An atomically thin sheet of indium iodide (InI) was studied in TPSS, where its conduction band minimum below the vacuum level equals 2.56 eV. Within HSE06, an atomically thin sheet of Bi2ScSbSe2Te4 (ε_biax = +1.5% in plane) (remark: doubtful) is found to have a conduction band minimum below the vacuum level of 4.62 eV. An atomically thin sheet of niobium molybdenum rhenium sulfide (NbMo2ReS8) (ε_biax = +2% in plane) was studied in PBEsol, where its conduction band minimum below the vacuum level equals 4.69 eV. A sheet of MnLa2Se2Te2 was studied in r²SCAN, where its conduction band minimum below the vacuum level equals 4.80 eV. A sheet of GeSe (+2.25% uniaxial strain along a shortest lattice vector, other dimensions held) was studied in PBE, where its conduction band minimum below the vacuum level equals 3.53 eV. Within r²SCAN, an atomically thin sheet of hafnium zirconium tin sulfide (HfZrSnS6) (ε_biax = +2.4% in plane) is found to have a conduction band minimum below the vacuum level of 6.03 eV. Within PBE, an atomically thin sheet of In2ClBr (remark: doubtful) is found to have a conduction band minimum below the vacuum level of 2.62 eV. A sheet of AlI3 was studied in PBEsol, where its conduction band minimum below the vacuum level equals 3.49 eV.